Simulation summary

| compound | symmetry | method | result | measured |
|---|---|---|---|---|
| Mo<sub>2</sub>MnLu<sub>2</sub>O<sub>12</sub> | Pbcn, no. 60 | r2SCAN meta-GGA | density 4.03 g/cm³; energy above competing phases 74 meV/atom; cohesive energy 5.85 eV/atom | - |
| pašavaite (Pb<sub>2</sub>Pd<sub>3</sub>Te<sub>2</sub>) | - | r²SCAN+rVV10 | density 9.93 g/cm³; energy above competing phases 7 meV/atom; cohesive energy 3.91 eV/atom; states at Fermi level 0.23 per eV per atom | density 10.18 g/cm³ (pašavaite, calculated from X-ray cell) |
| Ta<sub>24</sub>Al<sub>5</sub>Se<sub>49</sub> | Pm, no. 6 | r²SCAN+D4 | density 7.40 g/cm³; energy above competing phases 43 meV/atom; states at Fermi level 0.30 per eV per atom | - |
| NaCaSb | F-43m | r²SCAN+rVV10 | density 3.12 g/cm³; energy above competing phases 21 meV/atom; cohesive energy 2.99 eV/atom | - |
| Cr3Au2Si6 | Immm | r2SCAN meta-GGA | density 8.17 g/cm³; cohesive energy 4.21 eV/atom; states at Fermi level 0.301 per eV per atom | - |
| CuNa<sub>2</sub>Rb<sub>3</sub>Sb<sub>2</sub> | R-3m, no. 166 | r²SCAN+rVV10 | density 3.90 g/cm³; energy above competing phases 16 meV/atom; cohesive energy 2.28 eV/atom | - |
| Pa<sub>2</sub>Sr<sub>2</sub>O<sub>7</sub> | Fd-3m, no. 227 | r²SCAN+rVV10 | density 6.89 g/cm³; energy above competing phases 75 meV/atom; cohesive energy 7.10 eV/atom | - |
| Pb4Ho3InO14 | R-3m | r2SCAN meta-GGA | density 9.26 g/cm³ | - |
| Al<sub>8</sub>Hf<sub>9</sub>B<sub>12</sub> | P-3m1, no. 164 | r2SCAN meta-GGA | density 8.66 g/cm³; energy above competing phases 128 meV/atom; cohesive energy 6.24 eV/atom; states at Fermi level 0.20 per eV per atom | - |
| BiSrO<sub>3</sub> | P2<sub>1</sub>/c, no. 14 | DFT (PBEsol) | density 7.46 g/cm³ | - |
| AlRuReSi<sub>2</sub> | P3m1, no. 156 | r2SCAN meta-GGA | density 8.37 g/cm³; energy above competing phases 440 meV/atom; cohesive energy 5.53 eV/atom; states at Fermi level 0.36 per eV per atom | - |
| Rh<sub>6</sub>Ba<sub>4</sub>O<sub>19</sub> | I23, no. 197 | r2SCAN meta-GGA | density 5.97 g/cm³; energy above competing phases 27 meV/atom; cohesive energy 4.73 eV/atom; states at Fermi level 0.48 per eV per atom | - |
| Ca<sub>11</sub>KSb<sub>6</sub> | I4/mmm, no. 139 | r²SCAN+rVV10 | density 3.48 g/cm³; energy above competing phases 47 meV/atom; cohesive energy 3.35 eV/atom | - |
| LaSi | Cmcm, no. 63 | r2SCAN meta-GGA | density 5.35 g/cm³; energy above competing phases -33 meV/atom; cohesive energy 5.11 eV/atom; states at Fermi level 0.46 per eV per atom | LaSi (orthorhombic, Pnma): density 5.386 g/cm³ (X-ray density) |
| PbCdO<sub>3</sub>·H<sub>2</sub>O | Amm2, no. 38 | r2SCAN meta-GGA | density 6.79 g/cm³; energy above competing phases 21 meV/atom; cohesive energy 3.56 eV/atom | - |
| Li8Cd4InSn2SbTe16 | P-4 | r²SCAN+rVV10 | density 4.79 g/cm³; energy above competing phases 37 meV/atom; cohesive energy 2.83 eV/atom | - |
| Mn<sub>2</sub>Hg<sub>2</sub>O<sub>7</sub> | Fd-3m, no. 227 | r2SCAN meta-GGA | density 8.53 g/cm³; energy above competing phases 107 meV/atom; cohesive energy 3.62 eV/atom; states at Fermi level 0.35 per eV per atom | - |
| W<sub>2</sub>CuN<sub>3</sub> | P-3m1, no. 164 | r2SCAN meta-GGA | density 12.22 g/cm³; cohesive energy 6.04 eV/atom; states at Fermi level 0.258 per eV per atom | - |
| alpha-AlO<sub>2</sub>H | - | r²SCAN+rVV10 | density 3.41 g/cm³; energy above competing phases -22 meV/atom; cohesive energy 5.49 eV/atom | density 3400 kg/m³ (diaspore, α, 298 K) |
| Sc<sub>4</sub>SrO<sub>6</sub> | Cmcm, no. 63 | r2SCAN meta-GGA | density 4.55 g/cm³; energy above competing phases 78 meV/atom; cohesive energy 6.61 eV/atom; states at Fermi level 0.33 per eV per atom | - |
| alpha-MnTe | - | r2SCAN meta-GGA | density 6.19 g/cm³; energy above competing phases 48 meV/atom; cohesive energy 3.31 eV/atom | density 6.2 g/cm³ (hexagonal), cohesive energy 585 kJ/mol (heats of formation) |
| AuRuHf<sub>2</sub> | P4/nmm, no. 129 | r2SCAN meta-GGA | density 15.04 g/cm³; energy above competing phases 126 meV/atom; cohesive energy 6.21 eV/atom; states at Fermi level 0.44 per eV per atom | - |
| Nd<sub>4</sub>Si<sub>2</sub>O<sub>7</sub>Te<sub>2</sub>Se | I4<sub>1</sub>/amd, no. 141 | r2SCAN meta-GGA | density 6.34 g/cm³ | - |
| Zr<sub>16</sub>N<sub>17</sub> | P-3m1, no. 164 | r2SCAN meta-GGA | density 6.85 g/cm³; energy above competing phases 68 meV/atom; cohesive energy 7.08 eV/atom; states at Fermi level 0.29 per eV per atom | - |